Calculated properties

1. dissociation of adsorbed RuCl into adsorbed Ru and Cl on Ru(0001) with 11.8 preadsorbed O atoms per nm², in-plane cell area 1.02 nm²: RPBE//rev-vdW-DF2 (remark: this method puts whole depositions too far uphill) ΔE of reaction with adsorbates at infinite separation 0.86 eV
2. dissociation of adsorbed MoO2Cl into adsorbed MoO2 and Cl on Mo(110): rev-vdW-DF2 (remark: this method puts whole depositions too far uphill) ΔE of reaction with adsorbates at infinite separation -0.50 eV